DFT results

r²SCAN run on Mg6Ag2Ga in No. 71 finished: real part of the relative permittivity at 633 nm = -28, ε″(633 nm) = 18
r²SCAN run on FeCo2SnN in No. 123 finished: real part of the relative permittivity at 633 nm = 13, ε″(633 nm) = 23
r²SCAN run on Ca3GaAl in Cmcm finished: real part of the relative permittivity at 633 nm = -9.0, ε″(633 nm) = 12
r²SCAN run on Ti3Mo in Fm-3m finished: real part of the relative permittivity at 633 nm = -0.56, ε″(633 nm) = 19
r²SCAN run on ScMg5In2 in No. 38 finished: real part of the relative permittivity at 633 nm = -14, ε″(633 nm) = 23
r²SCAN run on Nb2VRu5 in Pbam finished: real part of the relative permittivity at 633 nm = 19, ε″(633 nm) = 38
r²SCAN run on ScZr2ZnN in P4/mmm finished: real part of the relative permittivity at 633 nm = 9.3, ε″(633 nm) = 20
r²SCAN run on MgRhIrSi in No. 216 finished: real part of the relative permittivity at 633 nm = 2.7, ε″(633 nm) = 15
r²SCAN run on La2Zn12Al5 in R-3m finished: real part of the relative permittivity at 633 nm = -12, ε″(633 nm) = 40
r²SCAN run on Sr5Au4Ge in P4/mmm finished: real part of the relative permittivity at 633 nm = -4.8, ε″(633 nm) = 5.0
r2SCAN+rVV10 run on Mg2InBi in P21/m finished: real part of the relative permittivity at 633 nm = 0.25, ε″(633 nm) = 36
r²SCAN run on Sc2Au in P-62m finished: real part of the relative permittivity at 633 nm = -3.2, ε″(633 nm) = 12
r²SCAN run on Ca2Ir3AuGe4 in P-4m2 finished: real part of the relative permittivity at 633 nm = -10, ε″(633 nm) = 9.8
r²SCAN run on MgZr2Nb in No. 123 finished: real part of the relative permittivity at 633 nm = 4.0, ε″(633 nm) = 17
r²SCAN run on Sc5Rh2Ga5 in No. 71 finished: real part of the relative permittivity at 633 nm = 3.7, ε″(633 nm) = 19
r²SCAN run on CuAg2Au2Zn in No. 26 finished: real part of the relative permittivity at 633 nm = -17, ε″(633 nm) = 5.3